HfZrTiN3 (space group P3m1), -2.4% biaxial strain in the (0001) plane; optB88-vdW; calculated energy gap 0.00 eV